Simulation summary

Task: estimate the PET-OMAD-S (machine-learned potential) result for BaSrAg4Sn2S4Se4 [P2].
Answer: atomic volume 25.0 Å³ per atom

Q: What does DFT (r2SCAN) give for a tetragonal ScZr$_{2}$Ni$_{2}$(100) slab [P4/mbm, tetragonal] (slab thickness = 3.6 Å)?
A: The surface energy γ is 1.90 J/m2.

Q: What does TM give for hexagonal SrAgCu [P$\bar{6}$m2, hexagonal] (remark: doubtful: it includes the strain energy of another functional's geometry)?
A: The ΔH$_{f}$ is 0.01 eV per atom.

Q: What does r²SCAN+SOC give for a substitutional As impurity at the Ir site (AsIr) in B2 IrAl [Pm$\bar{3}$m, cubic] (substituted fraction x = 1/16)?
A: The electronic density of states near the Fermi level (within about 0.4 eV) is 0.273 states/eV per atom.